We ran HSE06 hybrid DFT on the Mg-Au-Hg compound MgAu$_5$Hg$_2$ [I4/mmm] and found that its N(E) within ~0.2 eV of E$_F$ is 0.255 states/eV per atom.
We ran HSE12s on the calcium gold antimonide Ca$_4$Au$_3$Sb [I4/mmm] and found that its N(E) within ~0.2 eV of E$_F$ is 0.426 states/eV per atom.
When the yttrium titanium nitride Y$_3$TiN [Pm-3m] is calculated with DFT (PBEsol) (remark: doubtful: two programs disagree under PBEsol), the N(E) within ~0.2 eV of E$_F$ is 1.590 states/eV per atom and the largest on-site spin moment is 0.001 Bohr magnetons.
When In$_2$AlP$_2$Sb [P-3m1] is calculated with r2SCAN meta-GGA, the N(E) within ~0.2 eV of E$_F$ is 0.344 states/eV per atom.
We ran optB88-vdW on Ti$_2$NbS$_3$Te$_3$ [P3m1] (remark: doubtful) and found that its N(E) within ~0.2 eV of E$_F$ is 0.625 states/eV per atom.
When the zirconium aluminum nitride Zr$_4$AlN$_5$ [R-3m] (in the Zr$_4$CrN$_5$ lattice) is calculated with SOGGA, the N(E) within ~0.2 eV of E$_F$ is 0.232 states/eV per atom.
We ran HSE12s+SOC on the Ti-Pd compound Ti$_3$Pd$_5$ [P4/mmm] (at 20 GPa) and found that its N(E) within ~0.2 eV of E$_F$ is 0.463 states/eV per atom.
We ran rev-vdW-DF2 on Sc4HfCd5 [P4/mmm] and found that its N(E) within ~0.2 eV of E$_F$ is 1.089 states/eV per atom.
We ran r2SCAN meta-GGA on MgPd4Pt4 [I4/mmm] (on the lattice of MgPd4Au4) and found that its N(E) within ~0.2 eV of E$_F$ is 1.212 states/eV per atom.
When the zirconium vanadium selenide ZrVSe$_4$ [P2/m] is calculated with rev-vdW-DF2, the N(E) within ~0.2 eV of E$_F$ is 0.539 states/eV per atom, the spin polarization around the Fermi energy is 70.74 % and the largest on-site spin moment is 1.168 Bohr magnetons.
When C$_3$Si$_2$ [Imma] is calculated with r2SCAN meta-GGA, the N(E) within ~0.2 eV of E$_F$ is 0.106 states/eV per atom.
When Ba2Li6In [P-3m1] (+1.5% uniaxial strain along [0001]) is calculated with HSE06 hybrid DFT (remark: doubtful: the k-mesh, or the interpolation on it, may be too coarse), the N(E) within ~0.2 eV of E$_F$ is 0.427 states/eV per atom, the strain energy per atom is 0.101 meV per atom and the σ$_{uniaxial}$ (tensile > 0) is 0.235 GPa.
We ran OFR2 on Ga3AlAsSb3 [R3m] and found that its N(E) within ~0.2 eV of E$_F$ is 0.031 states/eV per atom.
When La3RhTe2 [I4/mmm] (on the lattice of La3RhSe2) is calculated with r²SCAN+SOC, the N(E) within ~0.2 eV of E$_F$ is 0.734 states/eV per atom.
When the strontium magnesium niobium oxide Sr$_2$MgNbO$_6$ [C2/m] (under biaxial strain of -3% in the (001) plane) is calculated with vdW-DF-cx, the N(E) within ~0.2 eV of E$_F$ is 0.730 states/eV per atom.
We ran r2SCAN meta-GGA on the Mo-Ni compound MoNi$_8$ [I4/mmm] and found that its N(E) within ~0.2 eV of E$_F$ is 1.199 states/eV per atom.
We ran revTPSS on the Zr-Zn-Al compound Zr$_2$Zn$_3$Al$_3$ [Pmmm] and found that its N(E) within ~0.2 eV of E$_F$ is 0.299 states/eV per atom.
When the Ti-Ta-Mo compound TiTaMo$_4$ [F-43m] is calculated with r2SCAN meta-GGA, the N(E) within ~0.2 eV of E$_F$ is 0.623 states/eV per atom.
We ran DFT-LDA on the rhodium zinc antimonide Rh$_3$Zn$_2$Sb [P-3m1] (uniaxial ε_[11-20] = -2.4%, ε$_⊥$ = 0) and found that its N(E) within ~0.2 eV of E$_F$ is 0.536 states/eV per atom and its σ$_{uniaxial}$ (tensile > 0) is -7.826 GPa.
When the molybdenum titanium telluride MoTiTe$_4$ [P2/m] is calculated with GAM (remark: doubtful: a missing or small moment may come from starting with too little spin, or none), the N(E) within ~0.2 eV of E$_F$ is 0.776 states/eV per atom.
We ran r2SCAN meta-GGA on the Ni-Ag-In compound Ni$_3$AgIn$_5$ [I-4m2] and found that its N(E) within ~0.2 eV of E$_F$ is 0.485 states/eV per atom.
We ran HSE06+D3(BJ) on HgS [P63/mmc] and found that its N(E) within ~0.2 eV of E$_F$ is 0.124 states/eV per atom and its energy relative to the P3221 phase is 228.6 meV per atom.
We ran TASK on the lead mercury selenide PbHgSe$_2$ [P4/mmm] and found that its N(E) within ~0.2 eV of E$_F$ is 0.246 states/eV per atom.
When SrCu2O3 [Cmmm] (+1.5% uniaxial strain along [001]) is calculated with r2SCAN meta-GGA, the N(E) within ~0.2 eV of E$_F$ is 0.308 states/eV per atom, the strain energy per atom is 0.745 meV per atom and the σ$_{uniaxial}$ (tensile > 0) is 1.540 GPa.